{"formula": "Si", "sg": "Fd-3m", "case": "ordered alloy with As on 1 of 8 Si sites, neutral Si7As cell of symmetry P-43m, in tension along [111], other stresses relaxed", "xc": "DFT-r2SCAN", "volume strain εV in tension at ε = 1% [%]": 0.4, "volume strain εV in tension at ε = 2.5% [%]": 1.1, "volume strain εV in tension at ε = 5% [%]": 2.4, "volume strain εV in tension at ε = 7.5% [%]": 4.0, "volume strain εV in tension at ε = 10% [%]": 5.8, "volume strain εV in tension at ε = 12.5% [%]": 7.6}
{"formula": "aluminum nitride (AlN)", "sg": "No. 186", "case": "ordered alloy with Be substituting for 1 of 8 Al atoms, wurtzite phase, neutral Al7BeN8 cell with P3m1 symmetry, under uniaxial tensile stress in the [0001] direction", "xc": "DFT-r2SCAN", "volume strain εV in tension at ε = 11.2% [%]": 7.1}
{"formula": "tantalum nitride (TaN)", "sg": "No. 187", "case": "WC-type phase, compressed in the [2-1-10] direction under uniaxial stress conditions", "xc": "DFT-r2SCAN", "remark": "past the first instability in r2SCAN", "change in volume when compressed to 22% strain [%]": -14.3, "change in volume when compressed to 22.8% strain [%]": -14.5, "change in volume when compressed to 23.4% strain [%]": -14.4, "change in volume when compressed to 24% strain [%]": -13.7, "change in volume when compressed to 26% strain [%]": -12.3}